At the HSE06 level, Ti incorporated on the Mg sublattice (Ti_Mg) in ordered Mg0.25Zn0.75Se (space group P-43m, No. 215) (alloy with ordered site occupancies) shows a distance from the Ti atom to its nearest neighbour, Se (charge +2) of 2.41 Å, a displacement of the Ti atom from the lattice site (charge +2) of 0.02 Å, a distance from the Ti atom to its nearest neighbour, Se (charge +1) of 2.49 Å, a displacement of the Ti atom from the lattice site (charge +1) of 0.01 Å, a distance from the Ti atom to its nearest neighbour, Se (charge 0) of 2.55 Å and a displacement of the Ti atom from the lattice site (charge 0) of 0.00 Å.